Computed values

formula; symmetry; case; experiment; theory; remark; electron band mass [m₀]
GeSi3; P3m1; (0001) in-plane biaxial strain of +2.4%; -; GGA-PBE; -; 0.12
Ge3Si13; Cm; +1.6% (001) biaxial strain, out-of-plane dimension fixed; -; GLLB-SC; -; 0.28
PbCdSe2; P3m1; -; -; GGA-PBE; -; 0.35
W3MoSe6Te2; P3m1; -; -; GLLB-SC; -; 0.55
TlBr; F-43m; -; TlBr (Pm-3m): electron mass = 0.52 m_e (polaron mass, low temperature, cyclotron resonance); revPBE; -; 0.72
gamma-Zn3P2O8; -; uniaxial strain ∥ [010]: +1%; -; GGA-PBEsol; -; 0.43
In2SeS; -; 2D sheet, in-plane εxx = εyy = +3%; -; GGA-PBEsol; -; 0.19
Ga4TeSe2S; R3m; (0001) in-plane biaxial strain of -1.2%; -; PBE+D3; -; 0.13
Ga4SiO8; C2/m; 1.5 GPa; -; GGA-PBEsol; -; 0.30
InB2P3; R3; -; -; GGA-PBEsol; -; 0.37
gamma-P3N5; Imm2; +1.2% biaxial strain in the (001) plane; -; PBEsol+D3(BJ); -; 0.79
AlBN2; P3m1; at 20 GPa; -; r²SCAN; doubtful; 0.65
GaIn3Se2S2; P3m1; -; -; PBE+D3(BJ); -; 0.11
rock-salt LiCl; Fm-3m; 6 GPa; -; DFT-LDA; -; 0.39
Zr4GeO10; Immm; -; -; r²SCAN+D3(BJ)-ATM; doubtful; 1.12
SrAu2O4; I41/a; -; -; PW91; -; 2.33